First-principles data

We ran r2SCAN on HfMnAs (space group Pnma) and found that its net spin moment is 0.00 Bohr magnetons per atom.